CaZn4Sn3 (P4/mmm) by DFT (r2SCAN) -> states at the Fermi level 0.30 per eV per atom
Y4SiSe3 (Cmmm) by DFT (r2SCAN) -> states at the Fermi level 0.34 per eV per atom
Ca7Au3 (P63mc) by DFT (r2SCAN) -> states at the Fermi level 0.64 per eV per atom
Nb2Co3Ir (P63/mmc) by DFT (r2SCAN) -> states at the Fermi level 1.20 per eV per atom
La3Rh3Ga8 (Immm) by DFT (r2SCAN) -> states at the Fermi level 0.60 per eV per atom
ZnGa2 (I4/mmm) by DFT (r2SCAN) -> states at the Fermi level 0.35 per eV per atom
Y4MgAl12 (Im-3m) by DFT (r2SCAN) -> states at the Fermi level 0.46 per eV per atom
BaSr5Au6 (Cmmm) by DFT (r2SCAN) -> states at the Fermi level 0.66 per eV per atom
Mn4Fe3Ga2 (P-1) by DFT (r2SCAN) -> states at the Fermi level 0.51 per eV per atom
Ni3IrCu2 (Fddd) by DFT (r2SCAN) -> states at the Fermi level 0.86 per eV per atom
La5YCo3 (C2/m) by DFT (r2SCAN) -> states at the Fermi level 0.72 per eV per atom
MoNiIr (P21/m) by DFT (r2SCAN) -> states at the Fermi level 0.74 per eV per atom
CaY2Te3 (P-3m1) by r2SCAN+rVV10 -> states at the Fermi level 0.39 per eV per atom
CaIn4SnS8 (R3m) by r2SCAN+rVV10 -> states at the Fermi level 0.22 per eV per atom
VPdAu (I4mm) by DFT (r2SCAN) -> states at the Fermi level 0.42 per eV per atom
Sc4Pt2Zn5 (P2/m) by DFT (r2SCAN) -> states at the Fermi level 0.54 per eV per atom
YPt3B (P4mm) by DFT (r2SCAN) -> states at the Fermi level 0.17 per eV per atom
Ca2Ag5Al5 (Amm2) by DFT (r2SCAN) -> states at the Fermi level 0.27 per eV per atom
NbNi9As2 (P4/mmm) by DFT (r2SCAN) -> states at the Fermi level 0.47 per eV per atom
Sr2InSi2 (Cmmm) by DFT (r2SCAN) -> states at the Fermi level 0.40 per eV per atom
Nb2CrCo3 (R-3m) by DFT (r2SCAN) -> states at the Fermi level 0.96 per eV per atom
Mg4Pd3Pt2 (P-3m1) by DFT (r2SCAN) -> states at the Fermi level 0.29 per eV per atom
Sr2Au3P (Fmmm) by DFT (r2SCAN) -> states at the Fermi level 0.35 per eV per atom
W2Ni5Pt5 (C2/m) by DFT (r2SCAN) -> states at the Fermi level 0.75 per eV per atom